Calculated properties

DFT-r2SCAN run on Ga2O3 (space group C2/m), (100) surface, β-gallia-type structure, axes b < c < a, β = 104°, 17.9 Å slab, relaxed in the 1×1 cell, cut between atomic planes 1.83 Å apart, with O outermost on both sides, for the Ga atom 0.89 Å below the outermost atom finished: z − z_bulk (z along the outward surface normal) = 0.08 Å, displacement parallel to the surface from the ideal bulk site = 0.02 Å, Bader charge = 1.90 e, closest Ga-O contact = 1.858 Å
DFT-PBEsol run on RuAl (space group Pm-3m), step along [1-10] on the (110) surface, stepped (5 5 -1) surface, terraces 14.9 Å across, non-reconstructed one-layer step, edge termination of second-lowest PBEsol formation energy with chemical potentials halfway between their limits, most undercoordinated atom Ru (7 neighbors), depleted in Al by 0.5 atoms per repeat length relative to bulk and terraces, values for the Al with 11 neighbors inside a 3.09 Å radius finished: outward relaxation perpendicular to the vicinal surface relative to the bulk-terminated position = -0.01 Å, mean bond-length relaxation (d − d_bulk)/d_bulk = 0.1 %
DFT-r2SCAN run on HfSi2(010) surface (space group Cmcm), C49 structure, axes c < a < b, 21.9 Å slab, relaxed in the 1×1 cell, cut between atomic planes 1.55 Å apart, with Si outermost on both sides, for the Hf atom 0.56 Å below the outermost atom finished: z − z_bulk (z along the outward surface normal) = -0.02 Å, displacement parallel to the surface from the ideal bulk site = 0.00 Å, Bader charge = 1.35 e, closest Hf-Si contact = 2.64 Å
DFT-PBEsol run on NiSi2, A step (close-packed, with a square microfacet) on the (111) surface, CaF2 structure, unreconstructed (223) vicinal slab, stoichiometric single-height steps separated by 15.4 Å terraces ending in an intact Si-Ni-Si sandwich, energetically preferred edge in PBEsol midway between the Si-rich and Ni-rich limits, most undercoordinated atom Si with 5 neighbors, for the nickel atom having 5 neighbors in a 2.80 Å radius finished: outward relaxation perpendicular to the vicinal surface relative to the bulk-terminated position = -0.19 Å, mean bond-length relaxation (d − d_bulk)/d_bulk = -3.2 %, centre of the occupied d band (ε_d − E_F) = -2.53 eV